Simulation summary

According to r2SCAN meta-GGA, HfTiMnRh in F-43m has a permittivity at 633 nm (ε1) of 9.6 and a permittivity at 633 nm (ε2) of 31.